DFT results

According to r2SCAN+D3(BJ), Al4Se3S (P3m1) has a m_e* of 0.49 m_0.
At the DFT (PBE) level, Br₂OPb₂ (Cmmm) shows a m_e* of 0.19 m_0.
At the rSCAN level, monoclinic strontium carbide (-3% uniaxial deformation along [001], cell otherwise fixed) shows a m_e* of 0.50 m_0.
According to TPSS, Mg₄N₄Zr (P4̄3m) (biaxial ε_∥ = +0.5%, (001) plane) has a m_e* of 0.36 m_0.
According to PBEsol+D3(BJ), tetragonal lanthanum oxychloride (biaxial ε_∥ = +3%, (100) plane) has a m_e* of 1.00 m_0.
At the DFT (PBE) level, Pb₃S₂Se (I4/mmm) shows a m_e* of 0.14 m_0.
According to DFT (PBEsol), Pb2CdWO6 (Imm2) (remark: doubtful) has a m_e* of 0.45 m_0.
At the r2SCAN meta-GGA level, a two-dimensional crystal of GeI₂LaY (both in-plane lattice constants changed by -1.5%) shows a m_e* of 0.27 m_0.
According to PBE+U, Li₂MoO₆Ti (R3̄) has a m_e* of 0.56 m_0.
At the DFT (PBEsol) level, Ge₃N₈Si₃ (R3) shows a m_e* of 0.36 m_0.
According to DFT (PBEsol), GaN₅Sc₄ (I4/m) (remark: doubtful) has a m_e* of 0.33 m_0.
According to RPBE, Ba2BiNbO6 (Amm2) (remark: doubtful) has a m_e* of 3.96 m_0.
At the DFT (PBEsol) level, ScGaAl2N4 (Pm) shows a m_e* of 0.31 m_0.
According to DFT (PBE), AlGaO₆Zn₃ (R3m) (+3% uniaxial strain parallel to [0001]) has a m_e* of 0.22 m_0.
At the r2SCAN meta-GGA level, ZnTlGaO4 (R3m) shows a m_e* of 0.17 m_0.
According to DFT (PBEsol), Ba₂MoO₆Zn (Fm3̄m) (biaxial ε_∥ = -2.25%, (001) plane) has a m_e* of 1.43 m_0.